Calculated properties

According to r²SCAN+U, Bi2ZnVO6 (Cm) has a magnitude of m_s(V) with SOC of 0.72 μ_B.